Calculated properties

Sc7Au2Te2 (space group Imm2) was studied in DFT-r2SCAN, where its stiffness matrix element C11 equals 115 GPa, its stiffness matrix element C12 equals 64.8 GPa, its stiffness matrix element C13 equals 58.2 GPa, its stiffness matrix element C22 equals 132 GPa, its stiffness matrix element C23 equals 53.6 GPa and its stiffness matrix element C33 equals 115 GPa.

Ta14WIr (space group Cmmm) was studied in DFT-r2SCAN, where its stiffness matrix element C44 equals 71.7 GPa, its stiffness matrix element C55 equals 78.4 GPa and its stiffness matrix element C66 equals 65.6 GPa.

OsSi2 (osmium silicide) (space group #12) was studied in DFT-r2SCAN, where its stiffness matrix element C11 equals 494 GPa, its stiffness matrix element C12 equals 97.8 GPa, its stiffness matrix element C13 equals 135 GPa, its stiffness matrix element C22 equals 369 GPa, its stiffness matrix element C23 equals 114 GPa and its stiffness matrix element C33 equals 432 GPa.

Within r2SCAN+rVV10, C4H8GeO8 (space group #14) is found to have a stiffness matrix element C46 of 6.4 GPa.

Within DFT-r2SCAN, Ta4ZnSi (space group I422) is found to have a stiffness matrix element C11 of 360 GPa, a stiffness matrix element C12 of 152 GPa, a stiffness matrix element C13 of 134 GPa, a stiffness matrix element C33 of 376 GPa, a stiffness matrix element C44 of 168 GPa and a stiffness matrix element C66 of 144 GPa.

Within DFT-r2SCAN, YZn2Sn2 intermetallic (space group #63) is found to have a stiffness matrix element C11 of 130 GPa, a stiffness matrix element C12 of 48.5 GPa, a stiffness matrix element C13 of 44.3 GPa, a stiffness matrix element C22 of 94.0 GPa, a stiffness matrix element C23 of 50.8 GPa and a stiffness matrix element C33 of 122 GPa.

Ba2Ca(PO4)2 (space group C2/m) was studied in DFT-r2SCAN (remark: elastically unstable), where its stiffness matrix element C44 equals -8.2 GPa, its stiffness matrix element C55 equals 25.3 GPa, its stiffness matrix element C66 equals 19.0 GPa, its stiffness matrix element C15 equals 2.0 GPa, its stiffness matrix element C25 equals 1.1 GPa and its stiffness matrix element C35 equals -12.2 GPa.

Ru3B (ruthenium boride) (space group #63) was studied in DFT-r2SCAN, where its stiffness matrix element C44 equals 12.4 GPa, its stiffness matrix element C55 equals 176 GPa and its stiffness matrix element C66 equals 184 GPa.

CaAg2Sn intermetallic (space group #59) was studied in DFT-r2SCAN, where its stiffness matrix element C44 equals 16.3 GPa, its stiffness matrix element C55 equals 32.4 GPa and its stiffness matrix element C66 equals 30.8 GPa.

RbKSbF5 (space group #63) was studied in r2SCAN+rVV10, where its stiffness matrix element C44 equals 11.3 GPa, its stiffness matrix element C55 equals 28.1 GPa and its stiffness matrix element C66 equals 12.6 GPa.

Within DFT-r2SCAN, Sc6VBi2 intermetallic (space group #189) is found to have a stiffness matrix element C11 of 124 GPa, a stiffness matrix element C12 of 37.6 GPa, a stiffness matrix element C13 of 43.8 GPa, a stiffness matrix element C33 of 97.5 GPa and a stiffness matrix element C44 of 51.0 GPa.

Ca3LaSn2 intermetallic (space group #26) was studied in DFT-r2SCAN, where its stiffness matrix element C44 equals 16.3 GPa, its stiffness matrix element C55 equals 35.1 GPa and its stiffness matrix element C66 equals 23.5 GPa.

C9H6O8Pb2 (space group #2) was studied in r2SCAN+rVV10, where its stiffness matrix element C24 equals 6.3 GPa, its stiffness matrix element C25 equals -1.7 GPa, its stiffness matrix element C26 equals 16.8 GPa, its stiffness matrix element C34 equals 4.4 GPa, its stiffness matrix element C35 equals -14.2 GPa and its stiffness matrix element C36 equals 3.3 GPa.

Within DFT-r2SCAN, Au (space group R-3m) is found to have a stiffness matrix element C11 of 190 GPa, a stiffness matrix element C12 of 146 GPa, a stiffness matrix element C13 of 127 GPa, a stiffness matrix element C33 of 195 GPa, a stiffness matrix element C44 of 17.7 GPa and a stiffness matrix element C14 of 2.2 GPa.

Within DFT-r2SCAN, GdMgAg (space group P-62m) is found to have a stiffness matrix element C11 of 84.1 GPa, a stiffness matrix element C12 of 38.7 GPa, a stiffness matrix element C13 of 52.1 GPa, a stiffness matrix element C33 of 75.8 GPa and a stiffness matrix element C44 of 31.8 GPa.

Within r2SCAN+rVV10, K4PdP2S8 (space group #2) is found to have a stiffness matrix element C11 of 38.7 GPa, a stiffness matrix element C12 of 9.7 GPa, a stiffness matrix element C13 of 8.4 GPa, a stiffness matrix element C22 of 34.9 GPa, a stiffness matrix element C23 of 15.6 GPa and a stiffness matrix element C33 of 42.6 GPa.